Simulation summary

1. α-cristobalite SiO2(101) with a single-silanol density of 4.9 nm⁻², band of the torsion of OH bonded to Si (one mode per cell) at the reacting site after the step Ge-O-H* + HfCl4 → Ge-O-HfCl3* + HCl (earlier: GeCl4 binds at O-H and loses Cl as HCl, then H2O replaces the grafted group's Cl with OH, releasing HCl (three times)), supercell cross-section 1.6 nm²: PBEsol (remark: not checked against measurements; the product may have lower forms; less sure, as it couples to atoms that were held) surface-normal component of the infrared intensity per cell 2.9 km/mol